Simulation summary

| crystal | method | remark | result |
|---|---|---|---|
| monoclinic ZrO₂ (111̄) deposited on CsPbF₃ (100) | r2SCAN+rVV10 with HSE06 band edges | this method missed its lab check | conduction band offset ΔE_c (positive if lower in CsPbF₃) 0.92 eV |
| SrCaSn (100) deposited on TlI (010) | r2SCAN+rVV10 with HSE06 band edges | - | conduction band offset ΔE_c (positive if lower in TlI) 0.02 eV |
| SrNb₂O₆ (010) deposited on PbTe (110) | r2SCAN+rVV10 with HSE06 band edges | this method missed its lab check | conduction band offset ΔE_c (positive if lower in PbTe) 0.84 eV |
| PbTe (110) deposited on trigonal Si₃N₄ (101̄0) | r2SCAN+rVV10 with HSE06 band edges | this method missed its lab check | conduction band offset ΔE_c (positive if lower in Si₃N₄) -4.10 eV |